Calculated properties

When the reaction Cu(hfac)2* → Cu(hfac)* + hfac* on Al-terminated θ-CuAl2(001) precovered with 3.8 C2H5 per nm² (1.83 nm² cell, hfac: hexafluoroacetylacetonate) is calculated with rev-vdW-DF2 (remark: this method missed its lab check on clean surfaces' barriers; the surface itself rearranges; further bonds break past the saddle), the forward barrier E$_a$,fwd, referenced to the adsorbed reactant is 0.30 eV, the transition-state energy referenced to the vapour-phase reactant is -3.97 eV and the E$_{TS}$(covered) − E$_{TS}$(clean), both relative to the gas phase is 1.84 eV.